Simulation summary

## rocksalt lithium hydride
PBE0 results
optical permittivity ε_opt: 3.94
experiment: electronic permittivity = 3.61

## wurtzite gallium(III) nitride (P63mc, hexagonal)
RPBE results
optical permittivity ε_opt: 6.12
experiment: electronic permittivity = 5.5